Simulation summary

Within HSE06, Ba on Hf's site next to interstitial H in monoclinic HfO2 in P21/c (net spin 1 μB at charge 0 and 0 μB at charge -1, in a metastable form at charge -1) (remark: one charge is never the lowest (negative U); the host also self-traps holes; such energies were too low in their lab check) is found to have a vertical emission energy if radiative (hole capture at charge -1) of 0.17 eV and a vertical photoionization energy (hole release from charge 0) of 3.00 eV.
w-Zn0.67Mg0.33O with 2.08% Si and 2.08% compensating vacancies on the cation sublattice (no applied stress, one SQS realization with cell contents Zn30Mg16SiO48) was studied in HSE06 (remark: not checked against measurements), where its electromechanical coupling kt² equals 11.9 %.
An O atom (neighbours In at 2.19 Å (which has 6 O), In at 2.23 Å (6 O), In at 2.29 Å (6 O), In at 2.36 Å (6 O)) in a-In-Ga-O (cation ratio In:Ga = 3:1) (non-defective cell, melt-quench realization 6, spectrum broadened by 1 eV, photon energies calibrated using the experimental ZnO peak) was studied in LAK with a full core hole on r²SCAN geometries (remark: not checked against measurements; a learned potential made the glass), where its peak cross-section of the O K-edge absorption (1st of 4 peaks) equals 0.98 Mb, its peak cross-section of the O K-edge absorption (2nd of 4 peaks) equals 0.89 Mb, its peak cross-section of the O K-edge absorption (3rd of 4 peaks) equals 0.39 Mb and its peak cross-section of the O K-edge absorption (4th of 4 peaks) equals 0.34 Mb.
One impact of a neutral 25 eV Ar atom on NH2/NH-terminated β-Si3N4(0001) (6.0 and 6.0 nm⁻², respectively) (normal impact, aimed 0.1 Å from the top Si atom, perpendicular distances of the path 0.52 Å to H 0.9 Å above the top and 0.98 Å to N level with the top, slab temperature 0 K, depth zero at the host's highest atom, positive into the slab, negative above) was studied in r²SCAN molecular dynamics (remark: one trajectory, not a mean), where its depth of the projectile (at 44.5 fs) equals -0.09 Å, its depth of the projectile (at 46.9 fs) equals 0.00 Å, its depth of the projectile (at 87.7 fs) equals -0.65 Å, its depth of the projectile (at 118.4 fs) equals -1.85 Å, its depth of the projectile (at 133.1 fs) equals -2.44 Å and its depth of the projectile (at 163.2 fs) equals -3.65 Å.
Within r2SCAN, an O atom (neighbours Zn at 2.12 Å (which has 5 O), In at 2.13 Å (5 O), In at 2.14 Å (5 O), In at 2.21 Å (5 O); 2.67 Å from the defect) at interstitial H (charge -1; as H on metal; nearest metals In at 1.9 Å, In at 1.9 Å, In at 3.2 Å, In at 3.2 Å and In at 3.5 Å) in a-In-Zn-O (cation ratio In:Zn = 5:1) (remark: not checked against measurements; a learned potential made the glass; usually not the lowest form at this charge; includes a lasting rearrangement of the glass; without the cell's charged background, about 0.2 eV higher per unit of positive charge; with the core hole its sign may differ) is found to have an initial-state O 1s binding-energy shift (relative to its element's mean in the defect-free film) of 0.02 eV and an initial-state O 1s binding-energy shift (relative to the same atom without the defect) of 0.46 eV.
Within r²SCAN+rVV10, initially bare Ru(10-10), after adsorbing 4.4 Cl per nm² (0.92 nm² cell) (remark: its electronic state is in doubt; r2SCAN+rVV10's magnetism here may be an artefact) is found to have a mean Bader charge before the modification (surface Ru bonded to 1 Cl of the added atoms) of -0.04 e, a mean Bader charge after the modification (surface Ru bonded to 1 Cl of the added atoms) of 0.14 e, a mean length of the intact back bonds to Ru before the modification (surface Ru bonded to 1 Cl of the added atoms) of 2.627 Å and a mean length of the intact back bonds to Ru after the modification (surface Ru bonded to 1 Cl of the added atoms) of 2.646 Å.
Within r²SCAN+rVV10//rev-vdW-DF2, SiH3 on MnP-type RhSi(011) (axes b < a < c), Si termination, precovered with 12.6 Si per nm² (simulation cell of 1.58 nm² in the surface plane) (remark: the same calculation in rev-vdW-DF2 missed its lab check on clean surfaces; an adsorbed state may be short-lived; the search may have missed a lower arrangement of the layer) is found to have a change in adsorption energy from the clean surface (positive if weaker) of 0.52 eV.
A Zn atom (bonded to 4 O and 1 H; to 4 O without the defect; 1.93 Å from the defect) at an O vacancy holding two H (charge 0; as two H on metals; the missing O was bonded to 2 Ga and 2 Zn; nearest metals Ga at 2.2 Å, Ga at 2.4 Å, Zn at 2.5 Å, Zn at 2.6 Å and Ga at 3.6 Å) in a-Ga-Zn-O (cation ratio Ga:Zn = 2:1) was studied in r2SCAN (remark: not checked against measurements; a learned potential made the glass; with the core hole its sign may differ), where its initial-state Zn 1s binding-energy shift (relative to its element's mean in the defect-free film) equals -0.50 eV and its initial-state Zn 1s binding-energy shift (relative to the same atom without the defect) equals -0.23 eV.
the reaction AlHF* → AlF* + H* on Al-terminated NiAl(100) was studied in harmonic transition-state theory on RPBE//rev-vdW-DF2, where its log10 of the forward rate constant in s⁻¹ (200 °C) equals 9.8, its log10 of the forward rate constant in s⁻¹ (300 °C) equals 10.4, its log10 of the forward rate constant in s⁻¹ (400 °C) equals 10.8 and its log10 of the backward rate constant in s⁻¹ (300 °C, per site at unit coverages) equals 7.2.
diffusion of the pair of substitutional Al and a vacancy on Ta sites along the Σ13 (31-40) twin boundary in WC-type TaN was studied in RPBE (remark: not checked against measurements), where its migration barrier (along [0001]) equals 2.52 eV and its migration barrier (along [5-720]) equals 4.64 eV.
A Ga atom (bonded to 4 O; 3.49 Å from the defect) at an O vacancy with one H 4.1 Å away (charge +1; as H on metal; the missing O was bonded to 3 Ga; the metals nearest to the vacant site are Ga at 2.2 Å, Ga at 2.6 Å, Ga at 2.9 Å, Ga at 3.1 Å and Ga at 3.1 Å) in a-In-Ga-O (cation ratio In:Ga = 1:5) was studied in r2SCAN (remark: not checked against measurements; a learned potential made the glass; without the cell's charged background, about 0.2 eV higher per unit of positive charge; with the core hole its sign may differ), where its initial-state Ga 1s binding-energy shift (relative to its element's mean in the defect-free film) equals -0.17 eV and its initial-state Ga 1s binding-energy shift (relative to the same atom without the defect) equals -0.14 eV.
Within rev-vdW-DF2, a single InSe sheet on a polar monolayer Al2Te3 substrate of the α-In2Se3 structure type (1x1 on 1x1, misfit strain in the polar layer, its P away from InSe, 6-coordinate side at the interface) (remark: not checked against measurements; sensitive to the choice of valence shells) is found to have an interlayer binding energy of 17.07 meV/Å² and an interlayer spacing between the facing atomic planes of 3.160 Å.